Within rev-vdW-DF2//r²SCAN+rVV10, the ligand transfer F* + GaCl3 → Cl* + GaFCl2, which hands Cl to a top Al atom (originally bonded to 3 O and 3 F) on α-Al<sub>2</sub>O<sub>3</sub>(0001) slab with a fluorinated surface holding 15.3 F per nm² (periodic surface cell, 1.37 nm² in area) (remark: not checked against measurements) is found to have an adsorption energy of the reactant in the initial state, negative when bound of -0.32 eV and an E<sub>rxn</sub> for the most stable form of the surface found, isolated reactants to isolated products of 1.44 eV.

An O atom (bonded to 3 Ga; 3.29 Å from the defect) at an O vacancy with one H 3.9 Å away (charge -1; as H on metal; the missing O was bonded to 2 Ga and 2 Zn; the metals nearest to the vacant site are Ga at 1.4 Å, Ga at 1.7 Å, Ga at 2.1 Å, Ga at 3.0 Å and Ga at 3.6 Å) in amorphous oxide of Ga and Zn in the atomic ratio 5:1 was studied in HSE06 on r²SCAN geometries (remark: such values missed their lab check; a learned potential made the glass; metals trap two of the electrons), where its C_Q (e²qQ/h) of ¹⁷O equals 5.50 MHz.

Me-amd release from adsorbed SiCl<sub>3</sub>N(C(CH<sub>3</sub>)(NCH<sub>3</sub>))(CH<sub>3</sub>) to give adsorbed Me-amd and adsorbed SiCl<sub>3</sub> on Ni/Si-terminated NiSi(010) (axes b < a < c) (Me-amd: N,N'-dimethylacetamidinate) was studied in r²SCAN+rVV10//rev-vdW-DF2 (remark: the same calculation in rev-vdW-DF2 missed its lab check; the saddle is mainly another motion than the bond's breaking), where its E<sub>TS</sub> − E(gas-phase reactant) equals -0.78 eV.

One impact of a neutral 50 eV Ar atom on p(2×2)-reconstructed clean Si(100) with buckled dimers (incident at 55° from the normal, on a line that passes 1.52 Å from Si 0.7 Å below the top and 1.34 Å from Si 1.4 Å below the top, slab at 0 K) was studied in r²SCAN+rVV10 on r²SCAN geometries (remark: not checked against measurements; not converged with the k-mesh; one trajectory, not a mean), where its total-energy difference, final state (relaxed slab, departed species at rest) minus initial state (undisturbed slab, free projectile) equals 6.68 eV.

A Zn atom (bonded to 5 O at 2.04 to 2.18 Å) in amorphous oxide of In and Zn in the atomic ratio 1:1 (quenched sample no. 5, free of defects) was studied in LAK on r²SCAN geometries (remark: such values missed their lab check; a learned potential made the glass), where its ⁶⁷Zn quadrupole coupling C_Q (eQV_zz/h) equals -10.7 MHz.

the surface reaction Al(CH<sub>3</sub>)F<sub>2</sub>_ads → Al(CH<sub>3</sub>)F_ads + F_ads on single-crystal Pt(111) was studied in optB88-vdW//rev-vdW-DF2 (remark: the same calculation in rev-vdW-DF2 missed its lab check; the top lies below the separated reactants or products), where its E<sub>TS</sub> − E(gas-phase reactant) equals -0.35 eV.

Within BEEF-vdW on rev-vdW-DF2 geometries, an ordered monolayer of the carboxylic acid C7H5F9O2 (R-COOH → RCOO* + ½ H2, R = 1H,1H,2H,2H-perfluorohexyl) on bare Rh(111) (2.68 molecules per nm², 1 per cell) (remark: this kind of calculation missed its lab check; such changes were mostly too negative) is found to have a work function shift relative to the uncoated surface of -0.32 eV.

interstitially incorporated Sn in amorphous La<sub>2</sub>O<sub>3</sub> (q = +4, ensemble mean over amorphous models, lowest-energy site in each) was studied in r2SCAN (remark: this method missed its lab check; a learned potential made the glass), where its distance between Sn and the closest atom equals 1.99 Å.

Within LAK on r²SCAN geometries, an O atom (bonded to 1 In, 1 Ga and 1 Zn; 2.60 Å from the defect) at an O vacancy (charge +2; the missing O was bonded to 1 In and 3 Zn; nearest metals Zn at 1.8 Å, Zn at 2.0 Å, Zn at 2.2 Å, In at 2.4 Å and Ga at 3.5 Å) in amorphous phase of In-Ga-Zn-O with 1:1:4 cation stoichiometry (remark: such values missed their lab check; a learned potential made the glass) is found to have a C_Q (e²qQ/h) of ¹⁷O of 4.58 MHz.

A defect pair of S on the O site and Sn on the Si site in low quartz (SiO<sub>2</sub>) (M<sub>tot</sub> = 1 μ_B at q = +3, M<sub>tot</sub> = 0 μ_B at q = +2, metastable state at q = +2) was studied in r2SCAN (remark: it has rearranged away from the named sites; one charge is never the lowest (negative U); an unsure charge correction; such values missed their lab check), where its PL FWHM (0 K, electron capture, initial charge +3) equals 0.58 eV.

Within r²SCAN+rVV10, the reaction Ti-O + HBr → Ti-Br + H-O of one molecule with one Ti-O bond in TiO<sub>2</sub> glass (single 1.92 Å bond chosen for a low TS, attacked Ti in TiO_5 coordination, leaving O in OTi_3 coordination with angles of 101° and 131° to the bond, before the molecule comes) (remark: a learned potential made the glass) is found to have an attacked-Ti Bader charge of 2.27 e and a q<sub>Bader</sub>(leaving O) of -1.22 e.

Ge-doped InGaZnO<sub>4</sub> (R3m, 4% of Zn sites, 4.9×10²⁰ cm⁻³) (host crystal with unmixed Ga and Zn layers at its undoped r2SCAN lattice constants, regularly spaced neutral dopants, without spin-orbit effects) was studied in TASK on r²SCAN geometries (remark: not checked against measurements), where its number of conduction-band electrons per donor equals 2.